Simulation summary

compound  space group  method  mixing energy relative to CsClF6 and CsBrF6 in the R-3 structure [meV per atom]
Cs2BrClF12  R-3  PBEsol  0.178